Computed values

r2SCAN with a full core hole predicts that an O atom (neighbours Ga at 1.86 Å (which has 4 O), Zn at 1.97 Å (4 O), In at 2.04 Å (5 O); 3.13 Å from the defect) at an O vacancy (charge 0; the missing O was bonded to 1 In and 2 Ga; nearest metals Ga at 1.5 Å, Ga at 1.6 Å, In at 2.3 Å, Zn at 3.1 Å and Ga at 3.4 Å) in a-In–Ga–Zn–O with cation ratio In:Ga:Zn = 1:1:2 (remark: such values missed their lab check; a learned potential made the glass) has a shift of the onset of the O K-edge absorption (relative to the same atom without the defect) of -0.69 eV and a shift of the centroid of the O K-edge absorption (relative to the same atom without the defect) of 0.08 eV. r2SCAN with half a core hole predicts that an O atom (neighbours Zn at 1.98 Å (which has 4 O), Zn at 2.03 Å (4 O), In at 2.15 Å (5 O), In at 2.28 Å (4 O); 2.82 Å from the defect) at an O vacancy (charge 0; the missing O was bonded to 2 In and 2 Zn; nearest metals In at 2.1 Å, Zn at 2.1 Å, Zn at 2.6 Å, In at 3.2 Å and In at 3.5 Å) in a-In–Ga–Zn–O with cation ratio In:Ga:Zn = 4:2:3 (remark: such values missed their lab check; a learned potential made the glass; it may ionize in a larger cell; includes a lasting rearrangement of the glass) has a shift of the onset of the O K-edge absorption (relative to the same atom without the defect) of -0.80 eV and a shift of the centroid of the O K-edge absorption (relative to the same atom without the defect) of -0.40 eV. LAK with a full core hole on r2SCAN geometries gives an O atom (of a hydroxyl; neighbours In at 2.14 Å (which has 5 O), In at 2.16 Å (5 O), Zn at 2.26 Å (5 O); H at 0.984 Å; 0.98 Å from the defect) at interstitial H (charge +1; as a hydroxyl; nearest metals In at 2.6 Å, Zn at 2.6 Å, Ga at 2.7 Å, In at 2.8 Å and Zn at 2.8 Å) in amorphous InGaZnO4 with a low mass density of 5.24 g cm⁻³ (remark: such values missed their lab check; a learned potential made the glass) a shift of the onset of the O K-edge absorption (relative to the same atom without the defect) of 2.60 eV and a shift of the centroid of the O K-edge absorption (relative to the same atom without the defect) of 0.87 eV. r2SCAN with a full core hole predicts that an O atom (of a hydroxyl; neighbours Zn at 1.97 Å (which has 4 O), In at 2.15 Å (5 O); H at 0.970 Å; 0.97 Å from the defect) at interstitial H (charge +1; as a hydroxyl; nearest metals Zn at 2.5 Å, In at 2.5 Å, Zn at 2.8 Å, In at 2.8 Å and Zn at 2.8 Å) in a-In–Ga–Zn–O with cation ratio In:Ga:Zn = 1:3:6 (remark: such values missed their lab check; a learned potential made the glass) has a shift of the onset of the O K-edge absorption (relative to the same atom without the defect) of 1.76 eV and a shift of the centroid of the O K-edge absorption (relative to the same atom without the defect) of 0.61 eV. LAK with a full core hole on r2SCAN geometries gives an O atom (neighbours Zn at 1.99 Å (which has 4 O), Zn at 2.07 Å (5 O), In at 2.13 Å (4 O), In at 2.16 Å (4 O); 2.43 Å from the defect) at an O vacancy (charge 0; the missing O was bonded to 4 In; nearest metals In at 2.0 Å, In at 2.0 Å, In at 2.5 Å, In at 3.0 Å and Zn at 3.4 Å) in a-In–Ga–Zn–O with cation ratio In:Ga:Zn = 10:1:1 (remark: such values missed their lab check; a learned potential made the glass; it may ionize in a larger cell) a shift of the onset of the O K-edge absorption (relative to the same atom without the defect) of -0.40 eV and a shift of the centroid of the O K-edge absorption (relative to the same atom without the defect) of -0.63 eV. LAK with a full core hole on r2SCAN geometries gives an O atom (neighbours Ga at 1.88 Å (which has 4 O), Zn at 2.17 Å (4 O), In at 2.20 Å (6 O), In at 2.23 Å (5 O); 2.69 Å from the defect) at an O vacancy (charge +2; the missing O was bonded to 3 In and 1 Ga; nearest metals Ga at 2.1 Å, In at 2.5 Å, In at 2.5 Å, In at 2.7 Å and In at 3.3 Å) in a-In–Ga–Zn–O with cation ratio In:Ga:Zn = 3:1:1 (remark: such values missed their lab check; a learned potential made the glass) a shift of the onset of the O K-edge absorption (relative to the same atom without the defect) of -0.51 eV and a shift of the centroid of the O K-edge absorption (relative to the same atom without the defect) of -0.08 eV. r2SCAN with half a core hole gives an O atom (neighbours Ga at 1.86 Å (which has 4 O), Zn at 1.99 Å (4 O), Zn at 2.00 Å (5 O), In at 2.42 Å (6 O); 2.08 Å from the defect) at an O vacancy (charge +2; the missing O was bonded to 2 In and 2 Zn; nearest metals Zn at 2.3 Å, In at 2.4 Å, Zn at 2.5 Å, In at 2.6 Å and Zn at 3.0 Å) in a-In–Ga–Zn–O with cation ratio In:Ga:Zn = 5:1:6 (remark: such values missed their lab check; a learned potential made the glass) a shift of the onset of the O K-edge absorption (relative to the same atom without the defect) of -0.04 eV and a shift of the centroid of the O K-edge absorption (relative to the same atom without the defect) of 0.10 eV. LAK with a full core hole on r2SCAN geometries predicts that an O atom (neighbours Ga at 1.85 Å (which has 4 O), In at 2.06 Å (4 O), In at 2.14 Å (5 O); 2.52 Å from the defect) at an O vacancy (charge 0; the missing O was bonded to 4 In; nearest metals In at 1.8 Å, In at 2.2 Å, In at 2.3 Å, In at 2.5 Å and In at 3.7 Å) in amorphous In-Ga-Zn oxide (In:Ga:Zn = 5:1:3) (remark: such values missed their lab check; a learned potential made the glass) has a shift of the onset of the O K-edge absorption (relative to the same atom without the defect) of -0.32 eV and a shift of the centroid of the O K-edge absorption (relative to the same atom without the defect) of -0.29 eV. LAK with a full core hole on r2SCAN geometries predicts that an O atom (of a hydroxyl; neighbours Zn at 1.99 Å (which has 5 O), Ga at 2.07 Å (5 O), In at 2.24 Å (6 O); H at 1.025 Å; 1.03 Å from the defect) at interstitial H (charge +1; as a hydroxyl; nearest metals Zn at 2.3 Å, In at 2.6 Å, Ga at 2.7 Å, In at 2.7 Å and In at 2.9 Å) in amorphous In-Ga-Zn oxide (In:Ga:Zn = 4:1:1) (remark: such values missed their lab check; a learned potential made the glass; includes a lasting rearrangement of the glass) has a shift of the onset of the O K-edge absorption (relative to the same atom without the defect) of 1.22 eV and a shift of the centroid of the O K-edge absorption (relative to the same atom without the defect) of 0.78 eV. r2SCAN with a full core hole predicts that an O atom (of a hydroxyl; neighbours Zn at 2.04 Å (which has 5 O), Zn at 2.05 Å (4 O), In at 2.14 Å (5 O); H at 0.991 Å; 0.99 Å from the defect) at interstitial H (charge +1; as a hydroxyl; nearest metals In at 2.5 Å, Zn at 2.5 Å, Zn at 2.5 Å, Zn at 2.7 Å and In at 2.8 Å) in a-In–Ga–Zn–O with cation ratio In:Ga:Zn = 1:1:4 (remark: such values missed their lab check; a learned potential made the glass; includes a lasting rearrangement of the glass) has a shift of the onset of the O K-edge absorption (relative to the same atom without the defect) of 1.89 eV and a shift of the centroid of the O K-edge absorption (relative to the same atom without the defect) of 0.98 eV. r2SCAN with a full core hole predicts that an O atom (neighbours Ga at 1.82 Å (which has 4 O), Zn at 1.88 Å (4 O), Zn at 2.01 Å (4 O), Ga at 2.22 Å (5 O); 3.53 Å from the defect) at an O vacancy (charge +2; the missing O was bonded to 2 In and 2 Zn; nearest metals Zn at 1.8 Å, Zn at 2.1 Å, In at 2.3 Å, In at 2.7 Å and Ga at 3.3 Å) in a-In–Ga–Zn–O with cation ratio In:Ga:Zn = 2:1:1 (remark: such values missed their lab check; a learned potential made the glass; includes a lasting rearrangement of the glass) has a shift of the onset of the O K-edge absorption (relative to the same atom without the defect) of 0.26 eV and a shift of the centroid of the O K-edge absorption (relative to the same atom without the defect) of 0.57 eV. LAK with a full core hole on r2SCAN geometries gives an O atom (neighbours Ga at 1.87 Å (which has 4 O), In at 2.17 Å (5 O), In at 2.17 Å (5 O); 2.91 Å from the defect) at an O vacancy (charge +2; the missing O was bonded to 1 In, 1 Ga and 2 Zn; nearest metals Zn at 2.3 Å, In at 2.7 Å, Zn at 2.7 Å, Ga at 2.9 Å and Ga at 3.3 Å) in a-In–Ga–Zn–O with cation ratio In:Ga:Zn = 3:1:2 (remark: such values missed their lab check; a learned potential made the glass) a shift of the onset of the O K-edge absorption (relative to the same atom without the defect) of -0.13 eV and a shift of the centroid of the O K-edge absorption (relative to the same atom without the defect) of -0.28 eV.